Crystal & Space group & Method & Result \\
\hline
K4PaO5 & P-1, No. 2 & DFT (r2SCAN) & opposite-spin valence band edge below the VBM 0.16 eV; onset of opposite-spin states above the bottom of the conduction band 3.63 eV \\
CoPtZnGa & F-43m, No. 216 & DFT (r2SCAN) & Co 3d orbital occupancy per atom 7.9; band center ε_3d − EF of occupied Co states -1.99 eV; Pt 5d orbital occupancy per atom 9.1; band center ε_5d − EF of occupied Pt states -4.02 eV; Zn 3d orbital occupancy per atom 10; band center ε_3d − EF of occupied Zn states -7.59 eV \\